elementary step NH$_{3}$* → NH$_{2}$* + H* on C$_{6}$H$_{6}$-covered Mo(110) with 1.7 preadsorbed C$_{6}$H$_{6}$ per nm², 1.75 nm² cell / RPBE//rev-vdW-DF2 (remark: the clean surface's cell may differ in width) / energy of the transition state less that on the clean surface, both relative to the gas 0.18 eV
the reaction H2* + Cl* → HCl* + H* on Ir(111) precovered with 5.8 I per nm², 1.03 nm² cell / r2SCAN+rVV10//rev-vdW-DF2 (remark: the same calculation in rev-vdW-DF2 missed its lab check on clean surfaces' barriers; it binds differently on the clean surface; the clean surface's value is doubtful) / energy of the transition state less that on the clean surface, both relative to the gas 0.40 eV
the reaction CNC(CH2)NC* → CH2CNC* + CN* on Ru(0001) precovered with 7.9 CH per nm², 1.02 nm² cell / optB88-vdW//rev-vdW-DF2 (remark: the same calculation in rev-vdW-DF2 missed its lab check on clean surfaces' barriers; the layer has a lower arrangement that the search missed; counts from the reactant's rearranged layer) / energy of the transition state less that on the clean surface, both relative to the gas 0.69 eV
reaction Rh(CH3C(O)CHC(CH2)O)(acac)2* → Rh(acac)2* + CH3C(O)CHC(CH2)O* on Rh(111) precovered with 15.9 Si per nm², 1.57 nm² cell, acac: acetylacetonate / r2SCAN+rVV10//rev-vdW-DF2 (remark: the same calculation in rev-vdW-DF2 missed its lab check on clean surfaces' barriers; the saddle has no imaginary mode on a rigid slab; the saddle is mainly another motion than the bond's breaking; the slab's lower magnetic state isn't used; it binds differently on the clean surface; the clean surface's cell may differ in width) / energy of the transition state less that on the clean surface, both relative to the gas 0.05 eV
surface reaction Al(CH$_{3}$)$_{3}$(a) → Al(CH$_{3}$)$_{2}$(a) + CH$_{3}$(a) on Al-terminated θ-CuAl$_{2}$(001) in the presence of preadsorbed Cl (8.2 atoms nm⁻²), 1.46 nm² cell / r2SCAN+rVV10//rev-vdW-DF2 (remark: the same calculation in rev-vdW-DF2 missed its lab check on clean surfaces' barriers; the surface itself rearranges; the layer rearranges into a higher form than its reference, and a lower one may exist; it binds differently on the clean surface) / energy of the transition state less that on the clean surface, both relative to the gas 1.13 eV
reaction Ni(CO)4* → Ni(CO)3* + CO* on Al/Ni-terminated NiAl(110) precovered with 4.3 C2H5 per nm², 0.94 nm² cell / r2SCAN+rVV10//rev-vdW-DF2 (remark: the same calculation in rev-vdW-DF2 missed its lab check on clean surfaces' barriers; the layer rearranges into a higher form than its reference, and a lower one may exist; it binds differently on the clean surface) / energy of the transition state less that on the clean surface, both relative to the gas 0.33 eV
decomposition of adsorbed H$_{2}$O to adsorbed OH and adsorbed H on silicon-terminated CoSi$_{2}$(111) with 16.1 preadsorbed silicon atoms per square nanometer, 1.12 nm² cell / rev-vdW-DF2 (remark: this method missed its lab check on clean surfaces' barriers; it binds differently on the clean surface) / energy of the transition state less that on the clean surface, both relative to the gas 0.07 eV
reaction Si2H6* + I* → SiH3SiH2* + HI* on Si-terminated TaSi2(10-12) precovered with 6.5 I per nm², 1.53 nm² cell / rev-vdW-DF2 (remark: this method missed its lab check on clean surfaces' barriers; the barrier may be too high, as the path starts above the reactants' lowest state; the surface itself rearranges; the layer rearranges into a higher form than its reference, and a lower one may exist; the search may have missed a lower arrangement of the layer; the clean surface was searched harder than the layer; only an estimate, as no saddle converged; it binds differently on the clean surface) / energy of the transition state less that on the clean surface, both relative to the gas 3.89 eV
reaction Ni(CH2CHCH2)(Cp)* → Ni(CH2CHCH)(Cp)* + H* on Ni/Si-terminated NiSi(111) precovered with 2.6 Si per nm², 1.16 nm² cell / rev-vdW-DF2 (remark: this method missed its lab check on clean surfaces' barriers; the clean surface was searched harder than the layer; it binds differently on the clean surface) / energy of the transition state less that on the clean surface, both relative to the gas -0.01 eV
the reaction SiH3Cl* → SiH3* + Cl* on Si-terminated C54-TiSi2(111) precovered with 10.3 Cl per nm², 1.36 nm² cell / rev-vdW-DF2 (remark: this method missed its lab check on clean surfaces' barriers; the layer has a lower arrangement that the search missed; the barrier may be too high, as the path starts above the reactants' lowest state; the surface itself rearranges; counts from the reactant's rearranged layer; the top may be too high, as its layer is in a higher form than the reactant's; may include a further rebuilding of the surface; the clean surface's value is doubtful) / energy of the transition state less that on the clean surface, both relative to the gas 2.08 eV
reaction OH* → H* + O* on Si-terminated tetragonal MoSi2(112) precovered with 7.3 O per nm², 1.24 nm² cell / RPBE//rev-vdW-DF2 (remark: the layer has a lower arrangement that the search missed; the surface itself rearranges; counts from the reactant's rearranged layer; may include a further rebuilding of the surface) / energy of the transition state less that on the clean surface, both relative to the gas -1.41 eV
RuCl(CO)(ads) → RuCl(ads) + CO(ads) on RuAl(100) (Al termination, C precoverage 5.6 nm⁻²), 1.07 nm² cell / optB88-vdW//rev-vdW-DF2 (remark: the same calculation in rev-vdW-DF2 missed its lab check on clean surfaces' barriers; the barrier may be too high, as the path starts above the reactants' lowest state; the surface itself rearranges; the layer rearranges into a higher form than its reference, and a lower one may exist; the barrier may be too low, as DFT didn't follow the whole path) / energy of the transition state less that on the clean surface, both relative to the gas -0.11 eV
reaction Ti(CH3)2Cp2* → Ti(cyclo[CCHCHCHCH])(CH3)2(Cp)* + H* on Al-terminated Al3Ti(110) precovered with 2.7 CH3CH(CH2)CH3 per nm², 1.87 nm² cell / r2SCAN+rVV10//rev-vdW-DF2 (remark: the same calculation in rev-vdW-DF2 missed its lab check on clean surfaces' barriers; the barrier may be too high, as the path starts above the reactants' lowest state; the clean surface's value is doubtful) / energy of the transition state less that on the clean surface, both relative to the gas 0.10 eV